Mg2Ga2Al3 intermetallic (space group C2/m), (110) surface, 11.2 Å film by vdW-DF3-opt1 => E_vac − E_F 3.83 eV
Y5RuCu4 intermetallic (space group P4/mmm), (101) surface, 10.0 Å film by r2SCAN+SOC => theoretical E_g 0.00 eV
ordered Hf0.4Zr0.6N (space group I4/mmm), neutral vacancy on the zirconium sublattice (site 1 of 2), 50-atom cell by DFT (PBEsol) => average DOS within approximately ±0.4 eV of the Fermi level 0.266 states/eV per atom
Ti2C (dititanium carbide) (space group I41/amd), antimony-on-titanium substitution, 1 in 16 by r2SCAN+SOC (remark: doubtful: it includes the strain energy of another functional's geometry) => substitution energy E_sub 3.25 eV
yttrium platinum aluminum germanide Y2Pt4Al3Ge (space group P-4m2), neutral vacancy on the aluminum sublattice (4-fold site), 30-atom cell by r2SCAN meta-GGA => average outward relaxation of the first-neighbor shell around the defect -0.056 Å, maximum host-atom displacement 0.104 Å
Ba2 O2 Se1 Te1 Zn2 (space group P3m1), (11-20) surface, 4.2 Å film by r2SCAN+D3(BJ)-ATM => valence band maximum below the vacuum level 4.48 eV
TiRhCu4 intermetallic (space group F-43m), scandium-on-titanium substitution, 1 in 4 by optB88-vdW (remark: doubtful: it includes the strain energy of another functional's geometry) => substitution energy E_sub -0.74 eV
ordered In0.6Ga0.4N (space group Imm2) by HSE06 hybrid DFT => theoretical widest band gap in the vicinity of the Fermi level 1.187 eV, theoretical energy separation between the highest filled and lowest empty states 1.187 eV
Zr5Ga4 intermetallic (space group P63/mcm), sodium-on-zirconium substitution (14-fold site), 1 in 20 by HSE06 hybrid DFT => substitution energy E_sub 2.11 eV
titanium selenide Ti2Se (space group C2/m), (110) surface, 9.8 Å film by DFT (PBEsol) => surface formation energy 1.52 J m⁻²
ordered Sn0.375Si0.625 (space group I-42m), neutral vacancy on the tin sublattice (site 2 of 2), 40-atom cell by r2SCAN meta-GGA => average outward relaxation of the first-neighbor shell around the defect -0.330 Å, maximum host-atom displacement 0.385 Å
Mg2ZrTiN4 (space group P2/m), Nb substituting for Zr, 1 in 4 by rev-vdW-DF2 (remark: doubtful: it includes the strain energy of another functional's geometry) => substitution energy E_sub 1.19 eV
Mg2Zn3Al2 intermetallic, (010) film, about 10 Å thick (on the ordered crystal's own axes) by HSE06 hybrid DFT => theoretical E_g 0.00 eV
Sb4SSeTe4 (space group R3m), neutral Se interstitial, 40-atom cell, from the pure elements by r2SCAN+D4 (remark: doubtful: it includes the strain energy of another functional's geometry) => formation enthalpy 2.10 eV
Ta2PdAl3 intermetallic (space group P63/mmc), (10-10) surface, 4.5 Å film by PET-OMAD-S (machine-learned potential) => surface formation energy 2.19 J m⁻²
CaYPd4Ga2 intermetallic (space group P-6m2), neutral yttrium-on-gallium antisite defect, 32-atom cell by DFT (PBEsol) => average DOS within approximately ±0.4 eV of the Fermi level 0.502 states/eV per atom